| Formula | Symmetry | Functional | Remark | ΔE$_{mix}$ vs. Immm ScTe$_{2}$ and Immm YTe$_{2}$ [meV atom⁻¹] |
|---|---|---|---|---|
| monoclinic YSc$_{3}$Te$_{8}$ | C2, #5 | DFT (LDA) | doubtful: it includes the strain energy of another functional's geometry | 9.632 |